According to PBEsol, the band of the O-H stretch of hydrogen-bonded OH bonded to Si (the lower in wavenumber of 2 such; one mode per cell) at the reacting site after the step Ru(chd)(CO)3 → Ru(chd)(CO)2* + CO (chd = 1,3-cyclohexadiene) on α-cristobalite SiO$_{2}$(101) surface with 4.9 single silanol groups per nm² (simulation cell of 1.6 nm²) (remark: the product may have lower forms) has a bond length averaged over the stretching bonds of 0.984 Å.